ReBa$_2$NaN$_4$ (space group P2$_1$/m, No. 11) by r²SCAN -> incompressibility 59 GPa
AgSrBa (space group C2/m, No. 12) by r²SCAN -> volume 40.5 Å³ per atom
Cu$_2$AsSeS$_2$ (space group Cmc2$_1$, No. 36) by r²SCAN -> mean atoms-in-molecules (AIM) charge on Cu 0.57 e, mean atoms-in-molecules (AIM) charge on As 0.71 e, mean atoms-in-molecules (AIM) charge on Se -0.47 e, mean atoms-in-molecules (AIM) charge on S -0.69 e
BeTmRbS$_3$ (space group Cmcm, No. 63) by r²SCAN -> m$_e$*[100] 0.32 m0, m$_e$*[010] 1.2 m0, c-axis electron effective mass 1.2 m0
HfNi5P (space group P4/mmm) by r²SCAN -> interband part of Im ε(ω) at a photon energy of 3 eV 17, interband part of Im ε(ω) at a photon energy of 5 eV 10
FeNi2Pt (space group P4/mmm) by r²SCAN -> σ$_{abs}$/V for a small spherical nanoparticle in water at λ = 400–700 nm 10 μm²/μm³, σ$_{abs}$/V for a small spherical nanoparticle in water at λ = 700–1350 nm 3.4 μm²/μm³
BiCo$_2$Zr$_5$ (space group I4/mcm, No. 140) by r²SCAN -> Zr 4d partial density of states at the Fermi level per eV per Zr atom 1.07, Co 3d partial density of states at the Fermi level per eV per Co atom 0.68, Bi 6s partial density of states at the Fermi level per eV per Bi atom 0.019, Bi 6p partial density of states at the Fermi level per eV per Bi atom 0.13
RbAcTe2O8 (space group C2/m) by r²SCAN -> mean atoms-in-molecules (AIM) charge on Rb 0.89 e, mean atoms-in-molecules (AIM) charge on Ac 2.43 e, mean atoms-in-molecules (AIM) charge on Te 3.34 e, mean atoms-in-molecules (AIM) charge on O -1.25 e
CuNi$_4$La$_2$Ge$_3$ (space group P$\bar{4}$m2, No. 115) by r²SCAN -> abs(C$_Q$) for Cu 20.5 MHz, highest pure quadrupole resonance frequency of copper 10.3 MHz
VTi$_{10}$Sb$_5$ (space group I422, No. 97) by r²SCAN -> mean atoms-in-molecules (AIM) charge on Ti 0.93 e, mean atoms-in-molecules (AIM) charge on V -0.68 e, mean atoms-in-molecules (AIM) charge on Sb -1.72 e
SnAl$_5$Sr$_2$Ba$_3$ (space group P$\bar{6}$m2, No. 187) by r²SCAN -> Ba 5p orbital occupancy per atom 5.9, centre of gravity of the occupied Ba 5p states with respect to the Fermi energy -13.61 eV, Al 3p orbital occupancy per atom 2.6, centre of gravity of the occupied Al 3p states with respect to the Fermi energy -2.12 eV, Sn 5s orbital occupancy per atom 1.7, centre of gravity of the occupied Sn 5s states with respect to the Fermi energy -6.31 eV
Np$_3$ScK$_4$O$_{12}$ (space group Im$\bar{3}$m, No. 229) by r²SCAN -> minimum Np–O interatomic distance 2.03 Å, minimum Sc–O interatomic distance 2.17 Å, minimum K–O interatomic distance 2.97 Å
Al$_4$Ni$_5$Sc (space group P4/mmm, No. 123) by r²SCAN -> electric field gradient (EFG) V$_{zz}$ at scandium nuclei -3.18 ×10²¹ V/m², asymmetry parameter of the electric field gradient at Sc 0.00, abs(C$_Q$) for Sc 16.9 MHz, highest pure quadrupole resonance frequency of scandium 3.63 MHz
SrCuSe$_2$O$_6$ (space group C2/c, No. 15) by r²SCAN -> bulk modulus divided by modulus of rigidity 2.21, longitudinal speed of sound 4.29 km/s, shear sound velocity 2.28 km/s, average elastic wave velocity v$_m$ 2.55 km/s, θ$_{Debye}$ 306 K, theoretical minimum κ$_L$ 0.80 W/(m K)
C$_2$H$_8$Co$_3$O$_{10}$S$_2$ (space group P2$_1$/c, No. 14) by r2SCAN+rVV10 shifted to the HSE06 gap -> direct absorption edge (α = 1 μm⁻¹) 4.62 eV, calculated E$_{onset}$ − E$_g$ 0.17 eV, direct absorption edge (α = 10 μm⁻¹) 4.73 eV, optical absorption coefficient for vertical transitions at a wavelength of 589 nm 0.00 per μm, η$_{max}$ of an ideal 0.5 μm thick solar cell (direct transitions only) 0.0 %
VNa$_5$Cl$_8$ (space group Cmmm, No. 65) by r2SCAN+U+rVV10 -> m$_e$*[100] 11 m0, c-axis electron effective mass 12 m0
ZnCa$_2$Ge$_3$ (space group Pmm2, No. 25) by r²SCAN -> real permittivity ε′ at 633 nm 8.7, imaginary permittivity ε″ at 633 nm 10
Ga$_3$V$_2$Ti$_3$ (space group Immm, No. 71) by r²SCAN -> ρλ product along the least favorable axis 69.6 ×10⁻¹⁶ Ω m²
Ta$_2$Zr (space group P6$_3$/mmc, No. 194) by r²SCAN -> real permittivity ε′ at 633 nm 1.5, imaginary permittivity ε″ at 633 nm 30
delafossite CoCuO$_2$ by r2SCAN+U -> hole effective mass in the ab plane 2.6 m0, hole effective mass along the c axis 33 m0
Ba$_2$GeAsP (space group P2$_1$/m, No. 11) by r2SCAN+rVV10 -> interband part of Im ε(ω) at a photon energy of 3 eV 6.8, interband part of Im ε(ω) at a photon energy of 5 eV 7.6
Fe$_2$CoSr$_3$O$_9$ (space group C2/m, No. 12) by r2SCAN+U -> Co 3d orbital occupancy per atom 6.8, centre of gravity of the occupied Co 3d states with respect to the Fermi energy -5.20 eV, Fe 3d orbital occupancy per atom 5.6, centre of gravity of the occupied Fe 3d states with respect to the Fermi energy -6.03 eV, O 2p orbital occupancy per atom 5.1, centre of gravity of the occupied O 2p states with respect to the Fermi energy -2.68 eV
MgCuF$_6$ (space group P312, No. 149) by r²SCAN -> minimum Cu–F interatomic distance 1.82 Å, minimum Mg–F interatomic distance 2.01 Å
Ba$_6$Sb$_2$AsSe (space group P2$_1$/c, No. 14) by r2SCAN+rVV10 -> calculated bandgap energy 0.00 eV